With ωB97X-D3(BJ), we obtain for the gas-phase ligand exchange Ir(acac)3 + BH3 → IrH(acac)2 + BH2OC(CH3)(CHC(CH3)(O)) (acac: acetylacetonate) a distance between the newly bonded Ir and H atoms in the first product of 1.53 Å, a MBO of the newly formed Ir–H bond in product 1 of 1.00, a net atomic charge of Ir in the first product by Hirshfeld partitioning of 0.27 e, a d(B–O) of the new bond in the second product of 1.53 Å, a B-O Mayer BO (bond formed, product 2) of 1.58 and a q_Hirshfeld(B) in product 2 of 0.06 e.